DFT results

According to scalar-relativistic MP2, an isolated pair of neutral Mg and K atoms (lowest electronic state found, head-on collision, by centre-of-mass energy) (remark: not checked against measurements) has a closest-approach distance at 1 eV of 2.643 Å, a closest-approach distance at 3 eV of 2.145 Å, a closest-approach distance at 10 eV of 1.602 Å, a closest-approach distance at 30 eV of 1.255 Å, a closest-approach distance at 100 eV of 0.906 Å and a closest-approach distance at 300 eV of 0.626 Å. At the scalar-relativistic Hartree-Fock level, an isolated B⁰–Y⁰ atom pair (lowest state found, impact parameter b = 0, vs. E_cm) (remark: not checked against measurements) shows a closest-approach distance at 1000 eV of 0.3749 Å and a closest-approach distance at 3000 eV of 0.2275 Å. According to scalar-relativistic ωB97M-V, an isolated pair of neutral N and As atoms (lowest electronic state found, head-on collision, by centre-of-mass energy) (remark: not checked against measurements) has a closest-approach distance at 1 eV of 1.273 Å, a closest-approach distance at 3 eV of 1.236 Å, a closest-approach distance at 10 eV of 1.147 Å, a closest-approach distance at 30 eV of 1.009 Å, a closest-approach distance at 100 eV of 0.799 Å and a closest-approach distance at 300 eV of 0.580 Å. According to scalar-relativistic CCSD(T), an isolated pair of neutral N and Pb atoms (lowest electronic state found, head-on collision, by centre-of-mass energy) (remark: not checked against measurements; lacks spin-orbit coupling, which matters here) has a closest-approach distance at 1 eV of 1.578 Å, a closest-approach distance at 3 eV of 1.508 Å, a closest-approach distance at 10 eV of 1.365 Å, a closest-approach distance at 30 eV of 1.176 Å, a closest-approach distance at 100 eV of 0.928 Å and a closest-approach distance at 300 eV of 0.702 Å. At the scalar-relativistic PBE0 level, an isolated pair of neutral O and Lu atoms (lowest electronic state found, head-on collision, by centre-of-mass energy) (remark: not checked against measurements) shows a closest-approach distance at 1000 eV of 0.4711 Å and a closest-approach distance at 3000 eV of 0.3206 Å. According to scalar-relativistic r2SCAN, an isolated S⁰–Zn⁰ atom pair (lowest state found, impact parameter b = 0, vs. E_cm) (remark: not checked against measurements) has a closest-approach distance at 1000 eV of 0.4879 Å and a closest-approach distance at 3000 eV of 0.325 Å. According to scalar-relativistic ωB97M-V, an isolated pair of neutral Mg and La atoms (lowest electronic state found, head-on collision, by centre-of-mass energy) (remark: not checked against measurements) has a closest-approach distance at 1 eV of 2.444 Å, a closest-approach distance at 3 eV of 2.144 Å, a closest-approach distance at 10 eV of 1.756 Å, a closest-approach distance at 30 eV of 1.431 Å, a closest-approach distance at 100 eV of 1.057 Å and a closest-approach distance at 300 eV of 0.780 Å. According to scalar-relativistic LDA, an isolated He⁰–Na⁰ atom pair (lowest state found, impact parameter b = 0, vs. E_cm) (remark: not checked against measurements) has a closest-approach distance at 1000 eV of 0.146 Å and a closest-approach distance at 3000 eV of 0.0699 Å.